Simulation summary

r²SCAN gives an In atom occupying a Zn lattice site (In(Zn)) in La4Ag3Zn (space group No. 123) (1 in 4) an electronic DOS in a window of about ±0.4 eV centered on the Fermi energy of 0.960 states/eV per atom. PBEsol gives neutral antisite Al on the Ni sublattice (Al(Ni)) (site 1 of 4) in PtNi4CuAl6 (space group No. 99) (24-atom cell) an electronic DOS in a window of about ±0.4 eV centered on the Fermi energy of 0.320 states/eV per atom.